DFT results

C7 Ge1 Si6 Sn2 in R3m, rhombohedral, neutral germanium interstitial, simulation box of 48 atoms / r²SCAN / electronic DOS in a window of about ±0.4 eV centered on the Fermi energy: 0.077 states/eV per atom